monoclinic yttrium molybdenum tungsten arsenide Y₂MoWAs₆ (space group Pm, no. 6) by LAK (remark: doubtful: it includes the strain energy of another functional's geometry) => energy relative to the composition-weighted average of YWAs₃ and YMoAs₃ in their P21/m forms 0.211 meV per atom